Within r2SCAN meta-GGA, O_i in a-InGaZnO4 (quench rate 3 K/ps) (at a site where it rests at charge 0 as a peroxide ion, with O bonded to Ga at 1.93 Å, Ga at 1.94 Å, and O bonded to In at 2.25 Å, Zn at 2.38 Å) (remark: a learned potential made the glass; not checked against measurements, and a related check on crystals missed; the RPA puts such levels lower in energy; one site in one model) is found to have a (0/2−) transition level below the conduction band of 0.61 eV.